Crystal  Symmetry  System  Method  Remark  Result
Ni₃Au₃Sn₂  #38  at the lattice parameters of Ni₃Cu₃Sn₂  r²SCAN  -  density of states within about 0.2 eV of the Fermi level 0.454 states/eV per atom
BAlSb₂  #160  (0001) biaxial strain, ε = +1%  r²SCAN  doubtful: the average over energy may be far from the value at the Fermi level itself, and can even change the other way  density of states within about 0.2 eV of the Fermi level 0.017 states/eV per atom
MoReS₂Se₂  #187  under uniaxial strain of +1.5% in the [112̄0] direction, other dimensions fixed  optB88-vdW  -  density of states within about 0.2 eV of the Fermi level 0.556 states/eV per atom; energy relative to the unstrained cell 2.370 meV/atom; uniaxial stress, positive in tension 2.022 GPa
TaPtSe₄  #10  -  PBE+D3(BJ)  -  density of states within about 0.2 eV of the Fermi level 0.561 states/eV per atom
LaPt5  P6/mmm  +3% biaxial strain in the (0001) plane  r²SCAN  -  density of states within about 0.2 eV of the Fermi level 0.652 states/eV per atom
ordered Ta₀.₂₅Nb₀.₇₅C  #44  at the lattice parameters of TaNb₃N₄  revPBE  -  density of states within about 0.2 eV of the Fermi level 0.765 states/eV per atom
CuGe₃Te₄  #65  pressure: 8 GPa  r²SCAN  -  density of states within about 0.2 eV of the Fermi level 0.328 states/eV per atom
TiSnSe₄  #164  (0001) biaxial strain, ε = +1%  PBE+D3(BJ)  -  density of states within about 0.2 eV of the Fermi level 0.209 states/eV per atom; energy relative to the unstrained cell 1.454 meV/atom; mean in-plane stress, positive in tension 1.183 GPa
fluorite-type CoSi₂  #225  (001) biaxial strain, ε = -3%  DFT-LDA  -  density of states within about 0.2 eV of the Fermi level 0.331 states/eV per atom; mean Fermi velocity 7.487 10⁵ m/s; energy relative to the unstrained cell 17.53 meV/atom; mean in-plane stress, positive in tension -7.605 GPa
Ti  P6/mmm  -1.6% biaxial strain in the (11-20) plane  GGA-PBE  -  density of states within about 0.2 eV of the Fermi level 0.982 states/eV per atom; energy relative to the unstrained cell 6.217 meV/atom; mean in-plane stress, positive in tension -3.737 GPa
ordered NiGe₀.₂₅Si₀.₇₅  #146  (0001) biaxial strain, ε = -1%  r²SCAN  -  density of states within about 0.2 eV of the Fermi level 0.316 states/eV per atom; energy relative to the unstrained cell 1.985 meV/atom; mean in-plane stress, positive in tension -2.796 GPa
CuCo₂GaO₄  #12  (100) biaxial strain, ε = +2.4%  DFT-LDA  -  density of states within about 0.2 eV of the Fermi level 0.298 states/eV per atom; energy relative to the unstrained cell 9.780 meV/atom; mean in-plane stress, positive in tension 6.794 GPa